Task: estimate the r2SCAN+rVV10 result for the (011) surface of orthorhombic AgBiO₂ (silver bismuth oxide) (Pca2₁).
Answer: surface energy 0.71 J/m2

Task: estimate the r2SCAN+rVV10 result for the (0001) surface of rhombohedral CdSb₂Se₂S₂ (R3̄m).
Answer: surface energy 0.15 J/m2

Task: estimate the r2SCAN+rVV10 result for the (011) surface of OF2 (Aea2).
Answer: surface energy 0.10 J/m2

Task: estimate the DFT-r2SCAN result for the (001) surface of HBO2 (P1).
Answer: surface energy 0.19 J/m2

Task: estimate the DFT-r2SCAN result for the (110) surface of RbKNaAlH2F4 (P42/mmc).
Answer: surface energy 0.44 J/m2

Q: What does r2SCAN+rVV10 give for the (100) surface of monoclinic CsTl₃Sn₄S₆ (cesium thallium tin sulfide) (P2₁)?
A: The surface energy is 0.28 J/m2.

Q: What does r2SCAN+rVV10 give for the (011) surface of Nb2I5Br (Pmmn)?
A: The surface energy is 0.13 J/m2.

Q: What does DFT-r2SCAN give for the (112̄3) surface of hexagonal Y₃Ta₃OsIr₄PtSb₆ (P6̄2m)?
A: The surface energy is 1.12 J/m2.

Q: What does r2SCAN+rVV10 give for the (210) surface of TlTe (Fm-3m)?
A: The surface energy is 0.39 J/m2.

Q: What does DFT-r2SCAN give for the (103̄) surface of monoclinic Co₆NiCuB₄ (cobalt nickel copper boride) (Pm)?
A: The surface energy is 2.72 J/m2.

Q: What does r2SCAN+D4 give for the (021̄) surface of triclinic SiB₂C₄SOClF₂₇ (P1)?
A: The surface energy is 0.06 J/m2.

Q: What does DFT-r2SCAN give for the (110) surface of cubic Li-Mg-Pt compound LiMgPt₆ (Fm3̄m)?
A: The surface energy is 1.80 J/m2.

Task: estimate the DFT-r2SCAN result for the (101) surface of orthorhombic HfZrAl₅Si (hafnium zirconium aluminum silicide) (Pmm2).
Answer: surface energy 1.66 J/m2

Q: What does DFT-r2SCAN give for the (103) surface of Be2PH (I-42d) (remark: perhaps lowered by a distortion)?
A: The surface energy is 0.11 J/m2.

Q: What does DFT-r2SCAN give for the (112) surface of tetragonal SrBiCoTiO₆ (P4mm) (remark: may be polar)?
A: The surface energy is 0.99 J/m2.

Task: estimate the r2SCAN+rVV10 result for the (11̄0) surface of triclinic MgCd₃Sb₂As₆ (P1).
Answer: surface energy 0.61 J/m2

Task: estimate the DFT-r2SCAN result for the (100) surface of monoclinic Tl₂NiTiO₆ (thallium nickel titanium oxide) (P2₁/c).
Answer: surface energy 1.06 J/m2

Q: What does r2SCAN+rVV10 give for the (011) surface of Sb2Br5Cl (P1)?
A: The surface energy is 0.10 J/m2.

Q: What does DFT-r2SCAN give for the (011̄2) surface of rhombohedral Cu-Be compound Cu₇Be₆ (R3̄m)?
A: The surface energy is 2.13 J/m2.

Q: What does DFT-PBEsol give for the (001) surface of tetragonal Zr₂OsPtSb₂ (zirconium osmium platinum antimonide) (P4̄m2)?
A: The surface energy is 1.80 J/m2.

Q: What does DFT-r2SCAN give for the (112̄2) surface of hexagonal MgCo₆Si₆ (magnesium cobalt silicide) (P6/mmm) (without spin polarization)?
A: The surface energy is 2.13 J/m2.

Q: What does DFT-r2SCAN give for the (411) surface of tetragonal Ca-Mg-Ag compound CaMg₈Ag₄ (I4/mmm)?
A: The surface energy is 0.92 J/m2.

Q: What does DFT-r2SCAN give for the (112̄3) surface of rhombohedral Pb₃Sb₄O₉ (R3c)?
A: The surface energy is 0.30 J/m2.

Q: What does r2SCAN+rVV10 give for the (0001) surface of rhombohedral Co₂AlRh₃S₈ (cobalt aluminum rhodium sulfide) (R3m)?
A: The surface energy is 0.93 J/m2.

Task: estimate the r2SCAN+rVV10 result for the (100) surface of Hf2Co2SnTe (P-4m2) (no spin) (remark: may be polar).
Answer: surface energy 2.16 J/m2

Task: estimate the DFT-r2SCAN result for the (101) surface of orthorhombic Y-Tc-Ru compound YTcRu (Imma).
Answer: surface energy 1.92 J/m2

Task: estimate the r2SCAN+rVV10 result for the (112) surface of monoclinic CuAsTe (C2/c).
Answer: surface energy 0.46 J/m2

Q: What does DFT-r2SCAN give for the (001) surface of monoclinic Sr₂CaWO₆ (strontium calcium tungsten oxide) (P2₁/c)?
A: The surface energy is 1.11 J/m2.

Q: What does r2SCAN+rVV10 give for the (041) surface of orthorhombic WTe₅ (tungsten telluride) (Cmcm)?
A: The surface energy is 0.16 J/m2.

Task: estimate the DFT-r2SCAN result for the (100) surface of Ca3Ga2Si3O12 (Ia-3d) (remark: may be polar).
Answer: surface energy 1.72 J/m2

Task: estimate the DFT-r2SCAN result for the (201̄) surface of monoclinic ZnGeAsP (Cc).
Answer: surface energy 0.80 J/m2

Task: estimate the DFT-r2SCAN result for the (0001) surface of shandite-type Co₃InSnS₂ (without spin polarization).
Answer: surface energy 0.92 J/m2